Simulation summary

- MgIrLiZn (F222): DFT (r2SCAN) average volume per atom 14.2 Å³/atom
- TaLi3O4(010) (C2/m), thickness t = 7.6 Å: DFT (r2SCAN) electron affinity 4.75 eV
- Ta2WMn (Fm-3m): DFT-PBEsol DOS near E_F (about ±0.2 eV) 0.621 states/eV per atom, average v_F 4.958 10⁵ m/s
- Rh3Ti(10-11) (P63/mmc), thickness t = 9.5 Å: rev-vdW-DF2 work function Φ 4.77 eV
- BeLiAs(11-20) (P63mc), thickness t = 3.8 Å: HISS VBM depth below vacuum 4.36 eV
- VMgO3(110) (Cmcm), thickness t = 9.3 Å: hybrid DFT (HSE06) maximum local spin moment 0.782 μB
- Pt2RhRu3(11-20) (P3m1), thickness t = 5.4 Å: r2SCAN+D3(BJ) work function Φ 4.84 eV
- TlHF2(100) (I4/mcm), thickness t = 5.9 Å: DFT (r2SCAN) surface energy 0.17 J/m²
- La5Y3Bi4As2Te2 (Cm): MACE-MPA-0 (machine-learned potential) arithmetic mean of the Voigt and Reuss shear moduli 30.62 GPa, Young's modulus E in the Hill approximation 76.81 GPa, frequency of the highest optical mode at Γ in the computed cell 156.2 cm-1, mixing energy relative to La4Bi2AsTe and Y4Bi2AsTe in the P2/m structure 17.74 meV per atom, VRH Poisson's ratio 0.254, polycrystalline P-wave velocity 3.632 km/s
- InZnCa (Pnma), Si substitutional on In, 1-in-8 replacement: hybrid DFT (HSE06) (remark: doubtful: it includes the strain energy of another functional's geometry) ΔE_sub 0.28 eV
- Y3ScAg2 (P4/mmm), (101) surface, 13.6 Å film: PET-MAD-S 1.6 (machine-learned potential) surface energy 1.23 J/m²
- ThLa2CaN4(100) (I4/mmm), thickness t = 5.1 Å: hybrid DFT (HSE06) surface energy 0.58 J/m²
- Co3MoGe4 (R3): DFT (r2SCAN) average volume per atom 13.3 Å³/atom
- Zr2Se3 (R-3): PET-MAD-S 1.6 (machine-learned potential) average volume per atom 23.9 Å³/atom
- BiAu3Sr4 (I4/mmm), neutral Au vacancy (8-fold site), 32-site supercell, all Δμ = 0 relative to the elemental phases: WC (remark: doubtful: it includes the strain energy of another functional's geometry) E_form 1.23 eV
- Sc2PBi (R-3m), Hf substituting for Sc, 1 in 14: PET-OMAD-S (machine-learned potential) ΔE_sub 0.67 eV